First-principles data

| Crystal | Symmetry | System | Theory | Result |
|---|---|---|---|---|
| Pd3Cu3Ga2 | P-4m2 | (112) surface | DFT (r2SCAN) | work function 4.82 eV |
| Mg2CdZn2S5 | Cmc21, orthorhombic | - | DFT (r2SCAN) | mean atomic volume 21.9 Å³/atom |